crystal	system	theory	average bond length l_av of Sn [Å]
tin-doped Hf0.5Zr0.5O2 in the polar Pca2_1 phase, Sn on 6.25% of cation sites	(111) film, equibiaxial strain 0%, one SQS realization, cell contents Hf15Zr15Sn2O64	r²SCAN+rVV10	2.114